Simulation summary

At the HSE06 level, Mg$_{\mathrm{Zn}}$ in cubic ZnTe shows an only stable charge state q of 0.00 e. At the ωB97X-D3(BJ) level, gaseous HfOF2 (name: difluorooxohafnium) shows a Hirshfeld charge of the hafnium atom of 1.12 e, a Hirshfeld charge of the oxygen atom of -0.51 e and a Hirshfeld net atomic charge on each fluorine of -0.30 e. At the HSE06 level, F at O's lattice site in an m-ZrO$_2$(010) stack between TiN(001) electrodes, excess O 5.5 nm⁻² (within the monoclinic ZrO$_2$ layer, d = 10.0 Å from the electrode's outermost plane, interface 1, 3 Zr neighbours, 9.2×10¹³ cm^-2) (remark: one site in one model; not checked against measurements) shows an E$_{form}$ (E$_F$ = electrode Fermi level, μ referenced to molecular F$_2$ and O$_2$) of -0.16 eV. According to LAK on r2SCAN geometries, an In atom (neighbours O at 2.11, 2.11, 2.12 and 2.17 Å; nearest metal Zn at 3.06 Å; 2.14 Å from the defect) at an O vacancy (charge +1; the missing O was bonded to 2 In, 1 Ga and 1 Zn; nearest metals In at 2.1 Å, In at 2.2 Å, Ga at 2.4 Å, Zn at 2.5 Å and In at 3.2 Å) in amorphous InGaZnO$_4$ (remark: not checked against measurements; a learned potential made the glass; the isotropic part lacks core polarization; this form is never the stable one in HSE06) has an a$_{iso}$(¹¹⁵In) of 1331 MHz, a weakest principal hyperfine coupling to the indium-115 nucleus of 1275 MHz, a principal value of A(¹¹⁵In) with the second-largest magnitude of 1280 MHz and a ¹¹⁵In A-tensor principal value (largest by absolute value) of 1437 MHz. At the rev-vdW-DF2 with HSE06 band edges level, P$_{\mathrm{Mg}}$ in tetragonal MgF$_2$ (μ$_i$ = μ$_i$(pure element) for every species) (remark: not checked against measurements) shows an energy of defect formation with the Fermi level at the gap centre of 7.29 eV and a q minimizing the formation energy E$_f$(q) at E$_F$ = E$_g$/2 above the VBM of 1 e. According to r2SCAN, an O atom (bonded to 3 Ga; 3.63 Å from the defect) at an O vacancy holding one H (charge -1; as H on metal; the missing O was bonded to 3 Ga; nearest metals Ga at 1.1 Å, Ga at 1.6 Å, Ga at 2.5 Å, Ga at 3.1 Å and Ga at 3.4 Å) in amorphous Ga$_2$O$_3$ (remark: such values missed their lab check; a learned potential made the glass; metals trap two of the electrons, and in HSE06 such forms are almost never as stable as charge +1) has an oxygen-17 quadrupolar coupling C_Q of 4.25 MHz and a η (EFG) of 0.52. According to r2SCAN+rVV10, t-phase HfO$_2$ (P42/nmc) with 3.12% Mg (cation-site basis) and 1.56% compensating O vacancies (O-site basis) (polar-phase (001) in-plane lattice, ε$_∥$ = -3%, this phase in its lowest-energy epitaxial orientation, single quasirandom Hf$_{31}$MgO$_{63}$ supercell) (remark: the tetragonal cell is distorted, and is tetragonal only on average) has an average effective coordination number of Mg of 5.8, a mean bond length around Mg of 2.105 angstrom, an average effective coordination number of Hf of 6.7, a mean bond length around Hf of 2.117 angstrom, an average effective coordination number of O of 3.4 and a mean bond length around O of 2.117 angstrom. At the r2SCAN level, an O atom (bonded to 4 Zn; 3.60 Å from the defect) at interstitial H (charge -1; as a hydroxyl; nearest metals Zn at 2.3 Å, Zn at 2.3 Å, Zn at 2.5 Å, In at 2.6 Å and Ga at 2.7 Å) in amorphous In-Ga-Zn oxide (In:Ga:Zn = 5:1:6) (remark: such values missed their lab check; a learned potential made the glass; it may ionize in a larger cell; metals trap two of the electrons, and in HSE06 such forms are almost never as stable as charge +1; includes a lasting rearrangement of the glass) shows an oxygen-17 quadrupolar coupling C_Q of 1.88 MHz and a η (EFG) of 0.71.